According to r²SCAN, antifluorite Li$_2$S has a r2SCAN electronic dielectric constant of 3.63. At the r²SCAN level, Lu$_4$Zr$_3$O$_{12}$ (space group P$\bar{1}$, triclinic) shows a ρ$_{calc}$ of 8.00 g/cm3, a formation energy with respect to competing phases of -18 meV per atom and an energy of cohesion of 7.43 eV per atom. At the PBE level, Li$_7$ZnSi (space group P3m1, trigonal) shows a total magnetic moment per atom of 0.00 μB/atom. According to r²SCAN, BaSrCrWO$_6$ (space group F$\bar{4}$3m, cubic) has a largest local moment of 2.18 μB, a spontaneous magnetization of 0.19 T, a magnitude of the spin polarisation P at the Fermi energy of 100 % and an energy by which FM order is favored over the best competing order of 203.3 meV per magnetic atom. At the r²SCAN level, GdPtAl (space group Pnma, orthorhombic) shows a largest local moment of 7.10 μB, a spontaneous magnetization of 0.00 T, a magnitude of the spin polarisation P at the Fermi energy of 0.0 % and an energy by which FM order is favored over the best competing order of -7 meV per magnetic atom. At the r²SCAN level, TaO (space group Pm$\bar{3}$m, cubic) shows a ρ$_{calc}$ of 13.17 g/cm3, an energy of cohesion of 7.56 eV per atom and an electronic DOS g(E$_F$) of 0.266 per eV per atom. At the HSE06 level, β-TaON (space group P2$_1$/c, monoclinic) shows a calculated VBM–CBM gap of 3.13 eV. Experiment gives it a band gap of 2.5 eV (approximate value). At the r²SCAN level, Ti$_2$Co$_4$TlIn (space group R$\bar{3}$m, rhombohedral) shows a formation enthalpy of -0.12 eV per atom.